First-principles data

TiMoS2Se2 (P3m1), neutral selenium-on-sulfur antisite (site 4 of 4), 36-atom cell, chemical potentials of the pure elements
functional: PBE+D3(BJ)
E_form: 0.54 eV

LuScTa2O8 (C2), neutral missing tantalum atom (site 2 of 2), 24-atom cell, chemical potentials of the pure elements
functional: r²SCAN
E_form: 17.73 eV

HfO2 (P42/nmc), neutral Hf interstitial, 48-atom cell, O-rich
functional: MACE-MPA-0+D3(BJ) (machine-learned potential)
E_form: 14.24 eV

W2S3Se (P3m1), neutral missing sulfur atom (site 1 of 3), 24-atom cell, chemical potentials of the pure elements
functional: LDA
remark: doubtful: it includes the strain energy of another functional's geometry
E_form: 3.69 eV

B2Al3P4As (R3m), neutral missing phosphorus atom (site 3 of 4), 40-atom cell, chemical potentials of the pure elements
functional: r2SCAN+D3(BJ)
E_form: 3.59 eV

PbAl2S4 (Cccm), neutral hydrogen interstitial, 28-atom cell, chemical potentials of the pure elements
functional: PBEsol
E_form: 1.76 eV

Ti2TaVSi4 (Pmm2), neutral Si-on-Ti antisite (next to 8 Si and 4 V), 32-atom cell, from the pure elements
functional: r²SCAN
E_form: 2.46 eV

Lu2O3 (Ia-3), neutral Lu vacancy (site 2 of 2), 40-atom cell, O-rich
functional: PBE+D3(BJ)
remark: doubtful: it includes the strain energy of another functional's geometry
E_form: 4.10 eV